Q: What does r²SCAN give for AgMnO4Ta in No. 95?
A: The net spin moment is 0.0 μ_B/atom.

Q: What does PBE give for Cl3RbV in No. 194 (under biaxial strain of +2.25% in the (0001) plane, other dimensions fixed) (remark: doubtful: the run may have ended in a false, metastable or unconverged electronic or spin state; without LO-TO splitting)?
A: The highest Γ-point phonon frequency is 259 cm⁻¹.